DFT results

Formula	Symmetry	Case	Method	Remark	Result
La4WAs2Te	P2/m	-	HSE	-	calculated electronic band gap 0.00 eV
C2H3CuClN	P2_1/m	-	rev-vdW-DF2	-	median optical excitation energy 7.800 eV
ordered W0.5Mo0.5Co3	P-6m2	-	MACE-MPA-0 (machine-learned potential)	-	enthalpy of formation -0.06 eV atom⁻¹
Al5IrFe4	P4/mmm	-1.6% biaxial strain in the (001) plane	GGA-PBEsol	-	net magnetization 0.25 μB per atom
B2Al5As4P3	R3m	-	PET-OMat-S (machine-learned potential)	without LO-TO splitting	highest optical phonon frequency at Γ 697 cm⁻¹
C4H5BrClN3	P-1	+3% biaxial strain in the (001) plane	HSE06+D3	-	calculated electronic band gap 3.64 eV
ZrAl2BaO6	P2_1/c	-1.2% biaxial strain in the (001) plane	r²SCAN	-	effective mass of electrons 0.91 mₑ
ordered Ga0.5In0.5S	R-3m	-	HSE	-	calculated electronic band gap 0.17 eV